Computed values

Task: estimate the r2SCAN with HSE06's shift result for melt-quenched amorphous Hf0.56Sc0.44O1.78 (remark: a learned potential made the glass).
Answer: calculated Tauc optical gap 5.35 eV and refractive index (633 nm) 2.098

Task: estimate the DFT (r2SCAN) result for melt-quenched amorphous Al0.59Ti0.41O1.705 (remark: a learned potential made the glass).
Answer: low-frequency dielectric constant 16.6

Q: What does r2SCAN with HSE06's shift give for amorphous As16Ge15Te69 (remark: a learned potential made the glass; this method failed a lab check: Tauc gap, between like materials)?
A: The calculated Tauc optical gap is 0.732 eV.

Task: estimate the r2SCAN with HSE06's shift result for melt-quenched amorphous Ge32S19Se28Te21 (remark: a learned potential made the glass; this method failed a lab check: Tauc gap, between like materials).
Answer: calculated Tauc optical gap 1.16 eV